{"compound": "La- and Nb-codoped o-Hf0.5Zr0.5O2 (Pca2₁), La at 12.5% and Nb at 12.5% of the cation sublattice", "system": "stress-free, one Hf12Zr12La4Nb4O64 SQS, homogeneous ferroelectric reversal, oxygen shifting across the cation planes via the Pbcm phase", "method": "HSE06 on r²SCAN+rVV10 geometries", "remark": "not checked against measurements", "switching barrier [meV per formula unit]": 134.3}
{"compound": "pair of neutral H and Bi atoms in vacuum", "system": "lowest electronic state found, relative to the separated-atom limit", "method": "scalar-relativistic LDA", "remark": "not checked against measurements", "interaction energy (0.3 Å apart) [eV]": 567.9, "interaction energy (0.35 Å apart) [eV]": 394.4, "interaction energy (0.4 Å apart) [eV]": 280.8, "interaction energy (0.45 Å apart) [eV]": 204.0}
{"compound": "the gas-phase dissociative ionization e⁻ + TaClBr2 → TaBr2 + Cl⁺ + 2 e⁻", "method": "PBE0-D3(BJ)//ωB97X-D3(BJ)", "remark": "not checked against measurements; a ground state's spin is unsure", "thermochemical threshold energy at 0 K [eV]": 17.70}
{"compound": "clean Si(100)-p(2×2) surface with asymmetric dimers", "system": "surface Si atom (bonded to 3 Si, and to Cl of the adsorbate; 0.5 Å below the adsorbate-free surface's top heavy atom; one of 2 alike) beside intact adsorbed InCl3, at a coverage of 0.85/nm²", "method": "r²SCAN+rVV10", "remark": "partly dissociated, with a bond stretched by over 18%; at best metastable, as a reacted form is lower", "shortest bond length Si-Si [Å]": 2.32, "longest bond length Si-Si [Å]": 2.39, "bond length Si-Cl (to the adsorbate) [Å]": 2.14}
{"compound": "bare monoclinic HfO2(-111)", "system": "N atom (in C9H24HfN3; bonded to 2 C and Hf, and to Hf of the surface; one of 2 alike) of the adsorbed product of the step Hf(NEtMe)4 → Hf(NEtMe)3* + NEtMe*, coverage 0.76 per nm²", "method": "PBEsol ΔSCF on r²SCAN+rVV10 geometries", "remark": "not checked against measurements; the product may have lower forms", "core-level N 1s binding-energy shift (relative to N bonded to 2 C and Hf in gaseous Hf(NEtMe)4) [eV]": 0.50}
{"compound": "bond-breaking step that turns adsorbed CH3CH(CH3)NH2 into adsorbed CH3CH(CH3)NH plus hydrogen adatom on Ni/Si-terminated NiSi(111)", "method": "RPBE//rev-vdW-DF2", "activation barrier from the adsorbed reactant [eV]": 0.87, "energy of the transition state relative to the gas-phase reactant [eV]": 0.08}
{"compound": "Si0.5Ge0.5(100)-(2×1) with its dimer atoms each bearing one F", "system": "etch step (*Ge)2SiF2 + HF(g) → (*Ge)SiF3 + *GeH (HF breaking the Si-Ge back bond; once the site has reacted with 1 F2), reactant-state bonds at one Si centre: r(Si–F) = 1.58/1.59 Å, r(Si–Ge) = 2.37/2.37 Å, cell area = 1.22 nm²", "method": "transition-state theory on HSE06-D3(BJ)//r²SCAN+rVV10 with a ωB97M-V cluster correction", "remark": "r2SCAN+rVV10 missed its lab check on barriers; one random arrangement of the alloy", "log10 of the rate of crossing the barrier in s⁻¹ (from the gas at 1 Torr, per free site, 25 °C)": -15.9, "log10 of the rate of crossing the barrier in s⁻¹ (from the gas at 1 Torr, per free site, 250 °C)": -8.1, "log10 of the rate of crossing the barrier in s⁻¹ (from the gas at 1 Torr, per free site, 600 °C)": -3.8, "log10 of the rate constant of crossing the barrier in s⁻¹ (from the adsorbed state, 25 °C)": -12.9, "log10 of the rate constant of crossing the barrier in s⁻¹ (from the adsorbed state, 250 °C)": -2.2, "log10 of the rate constant of crossing the barrier in s⁻¹ (from the adsorbed state, 600 °C)": 3.5}
{"compound": "amorphous In-Ga oxide (In:Ga = 2:1)", "system": "O atom (bonded to 3 In; 3.00 Å from the defect) at an O vacancy holding one H (charge +1; as H on metal; the missing O was bonded to 2 In and 1 Ga; nearest metals In at 1.9 Å, In at 2.1 Å, Ga at 2.6 Å, Ga at 3.1 Å and Ga at 3.3 Å)", "method": "r²SCAN", "remark": "such values missed their lab check; a learned potential made the glass", "quadrupole coupling C_Q of ¹⁷O [MHz]": 3.30, "field-gradient asymmetry η": 0.31}
{"compound": "Ta(NH2)I3 adsorbate on an ε-TaN(10-11) slab with N termination", "method": "rev-vdW-DF2", "remark": "some starts fell apart, so it may be short-lived", "shortest bond from adsorbate Ta to surface N [Å]": 2.05, "shortest bond from adsorbate Ta to surface Ta [Å]": 2.59, "shortest bond from adsorbate I to surface Ta [Å]": 2.85, "shortest bond from adsorbate N to surface Ta [Å]": 2.35, "longest Ta-I bond length within the adsorbate [Å]": 3.11, "Ta-N bond length within the adsorbate [Å]": 2.16}
{"compound": "amorphous indium gallium oxide with an atomic In:Ga ratio of 1:1", "system": "O atom (bonded to 1 In and 2 Ga; to 2 In and 2 Ga without the defect; 1.88 Å from the defect) at interstitial H (charge -1; as a hydroxyl; nearest metals In at 2.4 Å, In at 2.5 Å, Ga at 2.8 Å, In at 2.9 Å and In at 3.0 Å)", "method": "r²SCAN", "remark": "such values missed their lab check; a learned potential made the glass; it may ionize in a larger cell; metals trap two of the electrons, and in HSE06 such forms are almost never as stable as charge +1; includes a lasting rearrangement of the glass", "quadrupole coupling C_Q of ¹⁷O [MHz]": -2.49, "field-gradient asymmetry η": 0.73}
{"compound": "Ir(111), with a quarter layer of O in fcc hollows (2×2)", "system": "band of the symmetric Ir-O stretch of O bonded to three Ir (4 modes per cell), 1.0 nm² cell", "method": "r²SCAN+rVV10", "remark": "such values missed their lab check in r2SCAN+rVV10", "harmonic wavenumber of the band's lowest mode [cm-1]": 518, "harmonic wavenumber of the band's highest mode [cm-1]": 538}
{"compound": "amorphous InGaZnO4 quenched at 270 K/ps", "system": "Zn atom (bonded to 5 O; 3.97 Å from the defect) at an O vacancy (charge 0; the missing O was bonded to 2 In and 1 Ga; nearest metals In at 1.7 Å, In at 2.1 Å, Ga at 2.4 Å, Ga at 3.1 Å and Ga at 3.4 Å)", "method": "r²SCAN", "remark": "such values missed their lab check; a learned potential made the glass; the structure isn't a minimum in HSE06", "quadrupole coupling C_Q of ⁶⁷Zn [MHz]": -14.4, "field-gradient asymmetry η": 0.56}
{"compound": "amorphous phase of In-Ga-Zn-O with 2:2:1 cation stoichiometry", "system": "Ga atom (bonded to 4 O; to 5 O without the defect; 3.73 Å from the defect) at interstitial H (charge -1; as H on metal; nearest metals Ga at 1.6 Å, Ga at 2.4 Å, Zn at 2.5 Å, Zn at 3.0 Å and In at 3.5 Å)", "method": "HSE06 on r²SCAN geometries", "remark": "such values missed their lab check; a learned potential made the glass; usually not the lowest form at this charge; includes a lasting rearrangement of the glass; the sign means little, as η is near 1", "quadrupole coupling C_Q of ⁷¹Ga [MHz]": -14.8}
{"compound": "gas-phase reaction As(NMe2)3 → As(NMe2)2 + NMe2", "method": "a collision-limit estimate on ωB97M-V//PBE0-D3(BJ)", "remark": "not checked against measurements", "log10 of an upper bound on the high-pressure rate constant in s⁻¹ (200 °C)": -5.7, "log10 of an upper bound on the high-pressure rate constant in s⁻¹ (300 °C)": -1.1, "log10 of an upper bound on the high-pressure rate constant in s⁻¹ (400 °C)": 2.0}
{"compound": "antipolar orthorhombic (Pbca) Hf0.5Zr0.5O2 with Fe on 12.5% of the cation sites and compensating vacancies on 3.12% of the O sites", "system": "stress-free, one quasi-random Hf14Zr14Fe4O62 cell", "method": "GGA-PBEsol", "remark": "not checked against measurements", "calculated band gap (counting any defect levels) [eV]": 0.94}
{"compound": "interstitial Pb atom in porous organosilicate glass (SiCOH) with two methyls per three Si atoms", "system": "for q = 0, averaged over cells with only the lowest-energy site of each counted", "method": "r²SCAN", "remark": "not checked against measurements; the glass is a bond-switching model", "solution energy (against bulk Pb) [eV]": 2.26, "solution energy (against a free Pb atom) [eV]": -0.55}